DFT-r2SCAN run on amorphous ternary oxide containing indium and gallium in a mole ratio of 1 to 2, O atom (bonded to 3 In and 1 Ga; 3.08 Å from the defect) at interstitial H (charge -1; as H on metal; nearest metals In at 1.8 Å, Ga at 2.3 Å, Ga at 2.5 Å, In at 3.0 Å and In at 3.1 Å) (remark: not checked against measurements; a learned potential made the glass; usually not the lowest form at this charge; without the cell's charged background, about 0.2 eV higher per unit of positive charge; with the core hole its sign may differ) finished: O 1s binding energy shift without final-state effects, relative to the O average in the defect-free film = -0.25 eV, O 1s BE shift (initial state only, same atom, defective minus pristine) = -0.11 eV
DFT-r2SCAN run on amorphous InGaZnO_x (In/Ga/Zn molar ratio 3/2/1), O atom (bonded to 1 In and 2 Ga; 3.54 Å from the defect) at interstitial H (charge +1; as a hydroxyl; nearest metals Ga at 2.4 Å, In at 2.6 Å, Ga at 2.7 Å, Ga at 3.1 Å and Ga at 3.2 Å) (remark: not checked against measurements; a learned potential made the glass; includes a lasting rearrangement of the glass; without the cell's charged background, about 0.2 eV higher per unit of positive charge; with the core hole its sign may differ) finished: O 1s binding energy shift without final-state effects, relative to the O average in the defect-free film = 0.54 eV, O 1s BE shift (initial state only, same atom, defective minus pristine) = -0.10 eV
DFT-r2SCAN run on amorphous ternary oxide containing indium and gallium in a mole ratio of 3 to 1, O atom (bonded to 4 In; 2.59 Å from the defect) at interstitial H (charge -1; as H on metal; nearest metals In at 1.9 Å, In at 2.0 Å, Ga at 2.7 Å, In at 3.2 Å and In at 3.2 Å) (remark: not checked against measurements; a learned potential made the glass; usually not the lowest form at this charge; includes a lasting rearrangement of the glass; without the cell's charged background, about 0.2 eV higher per unit of positive charge; with the core hole its sign may differ) finished: O 1s binding energy shift without final-state effects, relative to the O average in the defect-free film = 0.14 eV, O 1s BE shift (initial state only, same atom, defective minus pristine) = 0.10 eV
DFT-r2SCAN run on amorphous InGaZnO_x (In/Ga/Zn molar ratio 1/3/2), O atom (neighbours Ga at 1.87 Å (which has 4 O), In at 2.14 Å (4 O), In at 2.15 Å (5 O); 3.89 Å from the defect) at interstitial H (charge -1; as H on metal; nearest metals In at 1.8 Å, In at 2.3 Å, Ga at 2.4 Å, Ga at 2.7 Å and Ga at 3.1 Å) (remark: not checked against measurements; a learned potential made the glass; usually not the lowest form at this charge; includes a lasting rearrangement of the glass; without the cell's charged background, about 0.2 eV higher per unit of positive charge; with the core hole its sign may differ) finished: O 1s binding energy shift without final-state effects, relative to the O average in the defect-free film = 0.11 eV, O 1s BE shift (initial state only, same atom, defective minus pristine) = 0.47 eV
DFT-r2SCAN run on amorphous InGaZnO_x (In/Ga/Zn molar ratio 1/4/1), O atom (bonded to 1 In, 1 Ga and 1 Zn; to 1 In, 1 Ga and 2 Zn without the defect; 3.99 Å from the defect) at an O vacancy (charge +2; the missing O was bonded to 2 Ga and 1 Zn; nearest metals Zn at 2.0 Å, Ga at 2.3 Å, Ga at 2.6 Å, In at 3.0 Å and Ga at 3.7 Å) (remark: not checked against measurements; a learned potential made the glass; includes a lasting rearrangement of the glass; without the cell's charged background, about 0.2 eV higher per unit of positive charge; with the core hole its sign may differ) finished: O 1s binding energy shift without final-state effects, relative to the O average in the defect-free film = -0.17 eV, O 1s BE shift (initial state only, same atom, defective minus pristine) = -0.26 eV
DFT-r2SCAN run on amorphous InGaZnO4 of low density (5.53 g/cm³), O atom (bonded to 1 Ga and 2 Zn; 2.76 Å from the defect) at two interstitial H from a split H2 (charge 0; as one H on metal and a hydroxyl; the metals nearest to either H are Zn at 1.7 Å, Zn at 1.7 Å, Zn at 2.3 Å, Ga at 2.4 Å and Ga at 2.6 Å) (remark: not checked against measurements; a learned potential made the glass; with the core hole its sign may differ) finished: O 1s binding energy shift without final-state effects, relative to the O average in the defect-free film = -0.22 eV, O 1s BE shift (initial state only, same atom, defective minus pristine) = -0.57 eV
DFT-r2SCAN run on amorphous ternary oxide containing indium and gallium in a mole ratio of 1 to 1, O atom (bonded to 3 In; 3.35 Å from the defect) at an O vacancy with one H 2.1 Å away (charge -1; as H on metal; the missing O was bonded to 2 In and 1 Ga; the metals nearest to the vacant site are Ga at 1.6 Å, In at 2.0 Å, In at 2.2 Å, In at 3.7 Å and Ga at 3.7 Å) (remark: not checked against measurements; a learned potential made the glass; it may ionize in a larger cell; metals trap two of the electrons, and in HSE06 such forms are almost never as stable as charge +1; without the cell's charged background, about 0.2 eV higher per unit of positive charge; with the core hole its sign may differ) finished: O 1s binding energy shift without final-state effects, relative to the O average in the defect-free film = -0.29 eV, O 1s BE shift (initial state only, same atom, defective minus pristine) = 0.01 eV
DFT-r2SCAN run on amorphous ternary oxide containing indium and gallium in a mole ratio of 1 to 5, O atom (bonded to 3 Ga; 3.97 Å from the defect) at an O vacancy with two H 4.2 and 7.2 Å away (charge +2; as one H on metal and a hydroxyl; the missing O was bonded to 3 Ga; the metals nearest to the vacant site are Ga at 1.9 Å, Ga at 2.2 Å, Ga at 2.3 Å, Ga at 3.0 Å and Ga at 3.0 Å) (remark: not checked against measurements; a learned potential made the glass; without the cell's charged background, about 0.2 eV higher per unit of positive charge; with the core hole its sign may differ) finished: O 1s binding energy shift without final-state effects, relative to the O average in the defect-free film = -1.03 eV, O 1s BE shift (initial state only, same atom, defective minus pristine) = 0.22 eV
DFT-r2SCAN run on amorphous ternary oxide containing indium and zinc in a mole ratio of 5 to 1, O atom (of a hydroxyl; neighbours Zn at 1.91 Å (which has 3 O), Zn at 1.96 Å (4 O); H at 1.000 Å; 1.0 Å from the defect) at interstitial H (charge -1; as a hydroxyl; nearest metals Zn at 2.4 Å, Zn at 2.4 Å, Zn at 2.5 Å, In at 2.5 Å and In at 3.1 Å) (remark: not checked against measurements; a learned potential made the glass; metals trap two of the electrons, and in HSE06 such forms are almost never as stable as charge +1; includes a lasting rearrangement of the glass; without the cell's charged background, about 0.2 eV higher per unit of positive charge; with the core hole its sign may differ) finished: O 1s binding energy shift without final-state effects, relative to the O average in the defect-free film = 0.02 eV, O 1s BE shift (initial state only, same atom, defective minus pristine) = -0.48 eV
DFT-r2SCAN run on amorphous In-Ga-Zn oxide (In:Ga:Zn = 3:1:1), O atom (bonded to 2 In and 1 Ga; 2.66 Å from the defect) at interstitial H (charge -1; as H on metal; nearest metals In at 1.7 Å, Ga at 2.4 Å, Ga at 2.9 Å, In at 2.9 Å and In at 3.2 Å) (remark: not checked against measurements; a learned potential made the glass; usually not the lowest form at this charge; without the cell's charged background, about 0.2 eV higher per unit of positive charge; with the core hole its sign may differ) finished: O 1s binding energy shift without final-state effects, relative to the O average in the defect-free film = -0.28 eV, O 1s BE shift (initial state only, same atom, defective minus pristine) = -0.05 eV
DFT-r2SCAN run on amorphous ternary oxide containing indium and zinc in a mole ratio of 1 to 3, O atom (bonded to 2 In and 2 Zn; 3.24 Å from the defect) at an O vacancy holding two H (charge +2; as one H on metal and a hydroxyl; the missing O was bonded to 3 In and 1 Zn; nearest metals Zn at 1.7 Å, In at 2.0 Å, In at 2.6 Å, In at 3.0 Å and In at 3.6 Å) (remark: not checked against measurements; a learned potential made the glass; without the cell's charged background, about 0.2 eV higher per unit of positive charge; with the core hole its sign may differ) finished: O 1s binding energy shift without final-state effects, relative to the O average in the defect-free film = -0.10 eV, O 1s BE shift (initial state only, same atom, defective minus pristine) = 0.06 eV
DFT-r2SCAN run on amorphous In-Ga-Zn oxide (In:Ga:Zn = 2:1:3), O atom (bonded to 1 In, 1 Ga and 1 Zn; to 2 In and 2 Zn without the defect; 2.69 Å from the defect) at an O vacancy (charge +2; the missing O was bonded to 1 Ga and 2 Zn; nearest metals Zn at 2.0 Å, Ga at 2.4 Å, Zn at 2.7 Å, Zn at 2.8 Å and Ga at 3.3 Å) (remark: not checked against measurements; a learned potential made the glass; includes a lasting rearrangement of the glass; without the cell's charged background, about 0.2 eV higher per unit of positive charge; with the core hole its sign may differ) finished: O 1s binding energy shift without final-state effects, relative to the O average in the defect-free film = 0.24 eV, O 1s BE shift (initial state only, same atom, defective minus pristine) = -0.13 eV
DFT-r2SCAN run on amorphous In-Zn oxide (In:Zn = 1:5), O atom (bonded to 5 Zn; to 4 Zn without the defect; 3.37 Å from the defect) at interstitial H (charge -1; as a hydroxyl; nearest metals Zn at 2.0 Å, Zn at 2.3 Å, Zn at 2.5 Å, Zn at 2.5 Å and Zn at 2.8 Å) (remark: not checked against measurements; a learned potential made the glass; it may ionize in a larger cell; metals trap two of the electrons, and in HSE06 such forms are almost never as stable as charge +1; without the cell's charged background, about 0.2 eV higher per unit of positive charge; with the core hole its sign may differ) finished: O 1s binding energy shift without final-state effects, relative to the O average in the defect-free film = 0.34 eV, O 1s BE shift (initial state only, same atom, defective minus pristine) = 0.47 eV
DFT-r2SCAN run on amorphous ternary oxide containing indium and zinc in a mole ratio of 2 to 1, O atom (bonded to 2 In and 2 Zn; 3.96 Å from the defect) at an O vacancy (charge +2; the missing O was bonded to 3 In and 1 Zn; nearest metals In at 2.3 Å, Zn at 2.4 Å, In at 2.7 Å, In at 2.8 Å and In at 3.0 Å) (remark: not checked against measurements; a learned potential made the glass; includes a lasting rearrangement of the glass; without the cell's charged background, about 0.2 eV higher per unit of positive charge; with the core hole its sign may differ) finished: O 1s binding energy shift without final-state effects, relative to the O average in the defect-free film = 0.68 eV, O 1s BE shift (initial state only, same atom, defective minus pristine) = 0.32 eV
DFT-r2SCAN run on amorphous ternary oxide containing indium and zinc in a mole ratio of 1 to 2, O atom (bonded to 1 In and 3 Zn; to 2 In and 2 Zn without the defect; 3.69 Å from the defect) at interstitial H (charge -1; as a hydroxyl; nearest metals Zn at 2.7 Å, In at 2.7 Å, Zn at 2.8 Å, Zn at 3.1 Å and Zn at 3.1 Å) (remark: not checked against measurements; a learned potential made the glass; it may ionize in a larger cell; metals trap two of the electrons, and in HSE06 such forms are almost never as stable as charge +1; includes a lasting rearrangement of the glass; without the cell's charged background, about 0.2 eV higher per unit of positive charge; with the core hole its sign may differ) finished: O 1s binding energy shift without final-state effects, relative to the O average in the defect-free film = -0.47 eV, O 1s BE shift (initial state only, same atom, defective minus pristine) = -0.62 eV
DFT-r2SCAN run on amorphous In-Ga-Zn oxide (In:Ga:Zn = 4:1:1), O atom (bonded to 2 In and 1 Ga; 1.74 Å from the defect) at interstitial H (charge +1; as a hydroxyl; nearest metals Ga at 2.7 Å, Ga at 2.7 Å, In at 2.8 Å, In at 2.8 Å and In at 3.0 Å) (remark: not checked against measurements; a learned potential made the glass; without the cell's charged background, about 0.2 eV higher per unit of positive charge; with the core hole its sign may differ) finished: O 1s binding energy shift without final-state effects, relative to the O average in the defect-free film = 0.23 eV, O 1s BE shift (initial state only, same atom, defective minus pristine) = 0.39 eV